DFT results

With DFT (PBEsol), we obtain for carborundum [P63mc] (4H polytype, (10-10) biaxial tension, equal in-plane strains, zero stress normal to the plane) a mean in-plane true stress σ∥ (biaxial ε = 12%) of 41.0 GPa and a mean in-plane true stress σ∥ (biaxial ε = 14%) of 43.5 GPa.
With RPBE, we obtain for SiO2 [P3121] (α-quartz structure, in biaxial tension in (10-10), equal strains in the plane, free along its normal) a mean in-plane true stress σ∥ (biaxial ε = 0.8%) of 0.79 GPa, a mean in-plane true stress σ∥ (biaxial ε = 2%) of 2.81 GPa, a mean in-plane true stress σ∥ (biaxial ε = 2.5%) of 3.85 GPa, a mean in-plane true stress σ∥ (biaxial ε = 3%) of 4.86 GPa, a mean in-plane true stress σ∥ (biaxial ε = 4%) of 6.90 GPa and a mean in-plane true stress σ∥ (biaxial ε = 6%) of 10.9 GPa.
Calculations on trisilicon tetranitride [P63/m] (structure type: β-Si3N4, biaxial loading, εxx = εyy > 0, σzz = 0, z ⊥ (10-10)) with RPBE yield a mean in-plane true stress σ∥ (biaxial ε = 0.8%) of 3.58 GPa, a mean in-plane true stress σ∥ (biaxial ε = 2%) of 8.63 GPa, a mean in-plane true stress σ∥ (biaxial ε = 4%) of 16.2 GPa, a mean in-plane true stress σ∥ (biaxial ε = 6%) of 22.9 GPa, a mean in-plane true stress σ∥ (biaxial ε = 8%) of 28.5 GPa and a mean in-plane true stress σ∥ (biaxial ε = 10%) of 33.2 GPa.
Calculations on tungsten silicide [I4/mmm] (C11b structure, equibiaxial tension in the (110) plane, out-of-plane stress relaxed) with r2SCAN meta-GGA yield a mean in-plane true stress σ∥ (biaxial ε = 0.8%) of 4.70 GPa, a mean in-plane true stress σ∥ (biaxial ε = 2%) of 11.0 GPa, a mean in-plane true stress σ∥ (biaxial ε = 4%) of 19.5 GPa, a mean in-plane true stress σ∥ (biaxial ε = 6%) of 25.9 GPa and a mean in-plane true stress σ∥ (biaxial ε = 8%) of 30.6 GPa.
Calculations on cobalt disilicide [Fm-3m] (CaF2 prototype, biaxial strain εxx = εyy > 0 with σzz = 0, z normal to (100)) with RPBE (remark: past the first instability in r2SCAN) yield a mean in-plane true stress σ∥ (biaxial ε = 26%) of 27.6 GPa, a mean in-plane true stress σ∥ (biaxial ε = 28%) of 27.3 GPa and a mean in-plane true stress σ∥ (biaxial ε = 30%) of 26.8 GPa.
Calculations on wolfram [Im-3m] (under equibiaxial tensile strain in the (110) plane, relaxed along the normal) with RPBE yield a mean in-plane true stress σ∥ (biaxial ε = 0.8%) of 4.03 GPa, a mean in-plane true stress σ∥ (biaxial ε = 2%) of 9.41 GPa, a mean in-plane true stress σ∥ (biaxial ε = 4%) of 16.7 GPa, a mean in-plane true stress σ∥ (biaxial ε = 6%) of 22.2 GPa and a mean in-plane true stress σ∥ (biaxial ε = 8%) of 25.8 GPa.
Calculations on molybdenum [Im-3m] (under equibiaxial tensile strain in the (100) plane, relaxed along the normal) with r2SCAN meta-GGA yield a mean in-plane true stress σ∥ (biaxial ε = 0.8%) of 4.24 GPa, a mean in-plane true stress σ∥ (biaxial ε = 2%) of 10.2 GPa, a mean in-plane true stress σ∥ (biaxial ε = 4%) of 18.9 GPa, a mean in-plane true stress σ∥ (biaxial ε = 6%) of 25.7 GPa, a mean in-plane true stress σ∥ (biaxial ε = 8%) of 30.3 GPa and a mean in-plane true stress σ∥ (biaxial ε = 8.5%) of 30.6 GPa.
Calculations on hafnium dioxide [P21/c] (baddeleyite phase, a < b < c, β = 100°, equibiaxial tensile strain in the (100) plane, relaxed along the plane normal) with DFT (PBEsol) yield a mean in-plane true stress σ∥ (biaxial ε = 0.8%) of 3.27 GPa, a mean in-plane true stress σ∥ (biaxial ε = 2%) of 7.84 GPa, a mean in-plane true stress σ∥ (biaxial ε = 3%) of 11.1 GPa, a mean in-plane true stress σ∥ (biaxial ε = 4%) of 13.9 GPa, a mean in-plane true stress σ∥ (biaxial ε = 5%) of 15.4 GPa and a mean in-plane true stress σ∥ (biaxial ε = 5.2%) of 15.3 GPa.
With r2SCAN meta-GGA, we obtain for ruthenium monoaluminide [Pm-3m] (under equibiaxial tensile strain in the (111) plane, relaxed along the normal) (remark: run without spin, though a magnetic state lies lower at the highest stress; past the first instability in r2SCAN) a mean in-plane true stress σ∥ (biaxial ε = 22%) of 36.8 GPa and a mean in-plane true stress σ∥ (biaxial ε = 24%) of 36.0 GPa.
With RPBE, we obtain for gallia [C2/m] (β-gallia type, b < c < a setting, β = 104°, biaxially strained with εxx = εyy ≥ 0 and σzz = 0, z normal to (010)) a mean in-plane true stress σ∥ (biaxial ε = 0.8%) of 2.39 GPa, a mean in-plane true stress σ∥ (biaxial ε = 2%) of 5.69 GPa, a mean in-plane true stress σ∥ (biaxial ε = 4%) of 10.5 GPa and a mean in-plane true stress σ∥ (biaxial ε = 6%) of 14.2 GPa.
Calculations on C [Fd-3m] (in biaxial tension in (100), equal strains in the plane, free along its normal) with r2SCAN meta-GGA yield a mean in-plane true stress σ∥ (biaxial ε = 24%) of 115.1 GPa, a mean in-plane true stress σ∥ (biaxial ε = 26%) of 115.2 GPa, a mean in-plane true stress σ∥ (biaxial ε = 28%) of 114.8 GPa, a mean in-plane true stress σ∥ (biaxial ε = 30%) of 113.5 GPa and a mean in-plane true stress σ∥ (biaxial ε = 32%) of 111.9 GPa.
Calculations on Ge [Fd-3m] (in biaxial tension in (111), equal strains in the plane, free along its normal) with DFT (PBEsol) yield a mean in-plane true stress σ∥ (biaxial ε = 0.8%) of 1.24 GPa, a mean in-plane true stress σ∥ (biaxial ε = 2%) of 2.96 GPa, a mean in-plane true stress σ∥ (biaxial ε = 4%) of 5.30 GPa, a mean in-plane true stress σ∥ (biaxial ε = 6%) of 7.22 GPa, a mean in-plane true stress σ∥ (biaxial ε = 8%) of 8.78 GPa and a mean in-plane true stress σ∥ (biaxial ε = 10%) of 9.94 GPa.
Calculations on nickel monoaluminide [Pm-3m] (under equibiaxial tensile strain in the (100) plane, relaxed along the normal) with DFT (PBEsol) (remark: past the first instability in r2SCAN) yield a mean in-plane true stress σ∥ (biaxial ε = 20%) of 28.7 GPa, a mean in-plane true stress σ∥ (biaxial ε = 22%) of 29.4 GPa, a mean in-plane true stress σ∥ (biaxial ε = 24%) of 29.7 GPa, a mean in-plane true stress σ∥ (biaxial ε = 26%) of 29.6 GPa, a mean in-plane true stress σ∥ (biaxial ε = 28%) of 29.3 GPa and a mean in-plane true stress σ∥ (biaxial ε = 30%) of 28.8 GPa.
Calculations on aluminium oxide [R-3c] (corundum prototype, stretched to equal strain along both in-plane axes of (10-10), perpendicular strain optimized) with DFT (PBEsol) (remark: past the first instability in r2SCAN) yield a mean in-plane true stress σ∥ (biaxial ε = 11.5%) of 23.5 GPa and a mean in-plane true stress σ∥ (biaxial ε = 12%) of 14.7 GPa.
Calculations on nickel monosilicide [Pnma] (MnP-type phase, lattice parameters b < a < c, strained equibiaxially in tension parallel to (010), stress-free along the normal) with RPBE (remark: not well converged with the k-mesh, so an early peak may not be real) yield a mean in-plane true stress σ∥ (biaxial ε = 4%) of 2.50 GPa and a mean in-plane true stress σ∥ (biaxial ε = 6%) of 4.25 GPa.
Calculations on gallium monoarsenide [F-43m] (under equibiaxial tensile strain in the (111) plane, relaxed along the normal) with RPBE yield a mean in-plane true stress σ∥ (biaxial ε = 0.8%) of 1.03 GPa, a mean in-plane true stress σ∥ (biaxial ε = 2%) of 2.43 GPa, a mean in-plane true stress σ∥ (biaxial ε = 4%) of 4.43 GPa, a mean in-plane true stress σ∥ (biaxial ε = 6%) of 6.03 GPa, a mean in-plane true stress σ∥ (biaxial ε = 8%) of 7.25 GPa and a mean in-plane true stress σ∥ (biaxial ε = 10%) of 8.16 GPa.